Calculated properties

formula; space group; system; functional; remark; formation energy [eV/atom]
Ta2Pd; P4/nmm; -; DFT-PBEsol; -; -0.3
LaZrP2; R-3m; -; PET-OMat-S (machine-learned potential); -; -1.5
monoclinic K2CAs2; C2/m; -; r2SCAN+D3(BJ); -; -0.1
In2BrCl; Pmmm; 3 + 3 superlattice; DFT-PBEsol; -; -0.7
orthorhombic CuAgAs2S2; Pmc2_1; 1/1 superlattice; PET-OMAD-S (machine-learned potential); -; -0.1
rhombohedral CuSiAsS; R3m; -; RPA@r2SCAN; -; -0.4
orthorhombic Cr2FeGa; Immm; -; DFT-r2SCAN; -; 0.2
trigonal Au3PdIn; P3m1; -; r2SCAN-L; doubtful: it includes the strain energy of another functional's geometry; -0.1